tetragonal KHI₂ (space group No. 140) by r2SCAN+D3(BJ)-ATM → formation energy -1.04 eV/atom
TaV2N3 (space group P31m) by PBEsol → formation energy -0.91 eV/atom
monoclinic In₂PSb (space group No. 8) by r2SCAN+SOC → formation energy -0.28 eV/atom
cubic Fe₃Ge (space group No. 223) by PET-OMat-S (machine-learned potential) → formation energy -0.09 eV/atom
trigonal Hf₂TiS₃Se₃ (space group No. 156) by r2SCAN+D3(BJ) → formation energy -1.61 eV/atom
orthorhombic Cd₂MgS₃ (space group No. 44) by LDA → formation energy -0.93 eV/atom
hexagonal YAgAl (space group No. 189) by LDA (remark: doubtful: it includes the strain energy of another functional's geometry) → formation energy -0.49 eV/atom
AgSn2Sb (space group R3m) by r²SCAN → formation energy 0.17 eV/atom
Au2Ag2SnSb (space group R3m) by r2SCAN+SOC → formation energy 0.00 eV/atom
tetragonal YPd₆Si (space group No. 123) by optB88-vdW (remark: doubtful: it includes the strain energy of another functional's geometry) → formation energy -0.57 eV/atom
monoclinic Nb₈Ni₃Ru (space group No. 12) by r²SCAN → formation energy -0.09 eV/atom
monoclinic Sn₂Si₃ (space group No. 12) by SevenNet-0 (machine-learned potential) → formation energy 0.13 eV/atom
monoclinic BaSnAs (space group No. 11) by r2SCAN+SOC → formation energy -0.75 eV/atom
orthorhombic AgPt₃Cu₂Al₂ (space group No. 69) by HSE06 → formation energy -0.65 eV/atom
cubic ScZrRuIr (space group No. 216) by RPA@r2SCAN → formation energy -0.89 eV/atom
cubic ScCo₄Zn (space group No. 216) by HSE06 → formation energy -0.25 eV/atom
monoclinic Cu₂ZnGeSe₃Te (space group No. 8) by LAK (remark: doubtful: it includes the strain energy of another functional's geometry) → formation energy -0.40 eV/atom
Sn2GeSi (space group Pmm2) by PBEsol → formation energy 0.11 eV/atom
In3GaS2Te4 (space group P1) by LDA (remark: doubtful: it includes the strain energy of another functional's geometry) → formation energy -0.34 eV/atom
trigonal PbCd₂SSe₂ (space group No. 156) by MACE-MPA-0 (machine-learned potential) → formation energy -0.51 eV/atom
Ga4TiO8 (space group C2/m) by r²SCAN → formation energy -2.37 eV/atom
orthorhombic Sr₂IrPtCN (space group No. 22) by LDA → formation energy -0.62 eV/atom
Na3Ag3Sb2 (space group R-3m) by r2SCAN+SOC → formation energy -0.33 eV/atom
orthorhombic ZrMoSi (space group No. 69) by PBEsol → formation energy -0.57 eV/atom